Interstitial Zr in 1T-zirconium disulfide was studied in r2SCAN+rVV10 with HSE06 band edges (remark: further charges may be stable), where its number of unpaired electrons in the +4 charge state equals 0.00, its number of unpaired electrons in the +3 charge state equals 1 and its number of unpaired electrons in the +2 charge state equals 0.00.
C incorporated on the O sublattice in sodium ditellurite [C2/c, #15] (site 8f at 0.15 0.5 0.25) was studied in r2SCAN with HSE06 band edges (remark: further charges may be stable), where its number of unpaired electrons in the +4 charge state equals 0.00, its number of unpaired electrons in the +3 charge state equals 1, its number of unpaired electrons in the +2 charge state equals 0.00, its number of unpaired electrons in the 0 charge state equals 0.00 and its number of unpaired electrons in the -2 charge state equals 0.00.
W incorporated on the Ta sublattice in Ta3NaO8 [Ibam, #72] (site 8j at 0.24 0.26 0) was studied in r2SCAN with HSE06 band edges, where its number of unpaired electrons in the +1 charge state equals 0.00, its number of unpaired electrons in the 0 charge state equals 1 and its number of unpaired electrons in the -1 charge state equals 0.00.
The Y vacancy in trigonal yttrium oxyfluoride was studied in r2SCAN with HSE06 band edges, where its number of unpaired electrons in the +3 charge state equals 0.00, its number of unpaired electrons in the +2 charge state equals 1, its number of unpaired electrons in the +1 charge state equals 0.00, its number of unpaired electrons in the -1 charge state equals 0.00, its number of unpaired electrons in the -2 charge state equals 1 and its number of unpaired electrons in the -3 charge state equals 0.00.
The Mo vacancy in MoWSe4 [P-6m2, #187] was studied in r2SCAN+rVV10 with HSE06 band edges, where its number of unpaired electrons in the +1 charge state equals 3 and its number of unpaired electrons in the -1 charge state equals 3.
Zr incorporated on the Y sublattice in X2-yttrium orthosilicate [C2/c, #15] (site 8f at 0.14 0.12 0.84) was studied in r2SCAN with HSE06 band edges, where its number of unpaired electrons in the +1 charge state equals 0.00, its number of unpaired electrons in the 0 charge state equals 1 and its number of unpaired electrons in the -1 charge state equals 2.
Mg incorporated on the Li sublattice in Li2PtI6O18 [P3, #143] (site 1a at 0 0 0) was studied in r2SCAN with HSE06 band edges, where its number of unpaired electrons in the +1 charge state equals 0.00, its number of unpaired electrons in the 0 charge state equals 1 and its number of unpaired electrons in the -1 charge state equals 0.00.
The Ge vacancy in Sr2Ge2Se5 [P21/c, #14] (site 4e at 0.49 0.02 0.69) was studied in r2SCAN+rVV10 with HSE06 band edges (remark: further charges may be stable), where its number of unpaired electrons in the +2 charge state equals 0.00, its number of unpaired electrons in the 0 charge state equals 0.00, its number of unpaired electrons in the -1 charge state equals 1 and its number of unpaired electrons in the -2 charge state equals 0.00.
Within r2SCAN+rVV10 with HSE06 band edges, the Bi vacancy in Bi3Mg3La [R-3, #148] is found to have a number of unpaired electrons in the +1 charge state of 0.00 and a number of unpaired electrons in the 0 charge state of 1.
Within r2SCAN with HSE06 band edges, C incorporated on the O sublattice in orthorhombic barium titanate (site 4e at 0.5 0.24 0.27) (remark: By its imaginary polar vibration the perfect crystal would distort at 0 K, and these numbers are for the undistorted form) is found to have a number of unpaired electrons in the +4 charge state of 0.00, a number of unpaired electrons in the 0 charge state of 0.00, a number of unpaired electrons in the -1 charge state of 1 and a number of unpaired electrons in the -2 charge state of 0.00.
Li incorporated on the Zn sublattice in ZnCdMg2O4 [I-42m, #121] was studied in r2SCAN with HSE06 band edges (remark: further charges may be stable), where its number of unpaired electrons in the 0 charge state equals 1 and its number of unpaired electrons in the -1 charge state equals 0.00.
Within r2SCAN with HSE06 band edges, Si incorporated on the B sublattice in Ra2B5O9I [Pnn2, #34] (site 4c at 0.18 0.3 0.5) (remark: further charges may be stable) is found to have a number of unpaired electrons in the +1 charge state of 0.00 and a number of unpaired electrons in the 0 charge state of 1.
As incorporated on the Se sublattice in silicon diselenide [P21/c, #14] (site 4e at 0.42 0.17 0.4) was studied in r2SCAN+rVV10 with HSE06 band edges, where its number of unpaired electrons in the +1 charge state equals 0.00, its number of unpaired electrons in the 0 charge state equals 1 and its number of unpaired electrons in the -1 charge state equals 0.00.
Within r2SCAN with HSE06 band edges, K on Ba's site in Ba2InNbO6 [Fm-3m] is found to have a number of unpaired electrons in the +1 charge state of 0.00, a number of unpaired electrons in the 0 charge state of 1 and a number of unpaired electrons in the -1 charge state of 0.00.
Within r2SCAN with HSE06 band edges, Li on Ca's site in NaCaSiO3(OH) [P21] (remark: further charges may be stable) is found to have a number of unpaired electrons in the 0 charge state of 1 and a number of unpaired electrons in the -1 charge state of 0.00.
Within r2SCAN with HSE06 band edges, interstitial O in dolomite calcium magnesium carbonate [R-3, #148] (remark: further charges may be stable) is found to have a number of unpaired electrons in the +2 charge state of 0.00, a number of unpaired electrons in the +1 charge state of 1, a number of unpaired electrons in the 0 charge state of 0.00 and a number of unpaired electrons in the -2 charge state of 0.00.
Within r2SCAN with HSE06 band edges, the Zn vacancy in Zn3MgSe4 [I-42m, #121] (site 4d at 0 0.5 0.25) (remark: further charges may be stable) is found to have a number of unpaired electrons in the +2 charge state of 0.00, a number of unpaired electrons in the -1 charge state of 1 and a number of unpaired electrons in the -2 charge state of 0.00.
Within r2SCAN with HSE06 band edges, the O vacancy in ZrSr6O8 [Fm-3m, #225] (site 24e at 0.21 0 0) (remark: further charges may be stable) is found to have a number of unpaired electrons in the +2 charge state of 0.00, a number of unpaired electrons in the +1 charge state of 1 and a number of unpaired electrons in the 0 charge state of 0.00.
Within r2SCAN+rVV10 with HSE06 band edges, antisite Zn on the Se sublattice in ZnMgSe2 [Cm, #8] (site 2a at 0.93 0 0.32) (remark: further charges may be stable) is found to have a number of unpaired electrons in the +2 charge state of 0.00, a number of unpaired electrons in the +1 charge state of 1, a number of unpaired electrons in the 0 charge state of 0.00 and a number of unpaired electrons in the -1 charge state of 1.
Within r2SCAN with HSE06 band edges, a W interstitial in cubic scandium oxide (remark: further charges may be stable) is found to have a number of unpaired electrons in the +6 charge state of 0.00, a number of unpaired electrons in the +5 charge state of 1, a number of unpaired electrons in the +4 charge state of 2, a number of unpaired electrons in the +3 charge state of 3, a number of unpaired electrons in the +1 charge state of 1 and a number of unpaired electrons in the 0 charge state of 0.00.
Interstitial H in K2SnN6H12 [R-3, #148] was studied in r2SCAN with HSE06 band edges, where its number of unpaired electrons in the +1 charge state equals 0.00 and its number of unpaired electrons in the 0 charge state equals 1.
A Na interstitial in cubic diamond (carbon) was studied in r2SCAN with HSE06 band edges (remark: further charges may be stable), where its number of unpaired electrons in the +1 charge state equals 0.00 and its number of unpaired electrons in the 0 charge state equals 1.
Within r2SCAN with HSE06 band edges, interstitial H in BaPd(PO4)2 [C2/m] (remark: further charges may be stable) is found to have a number of unpaired electrons in the +1 charge state of 0.00 and a number of unpaired electrons in the 0 charge state of 1.
Within r2SCAN with HSE06 band edges, the Ca vacancy in dicalcium germanide [Fm-3m, #225] (remark: further charges may be stable) is found to have a number of unpaired electrons in the +3 charge state of 1, a number of unpaired electrons in the +2 charge state of 0.00, a number of unpaired electrons in the -1 charge state of 1 and a number of unpaired electrons in the -2 charge state of 0.00.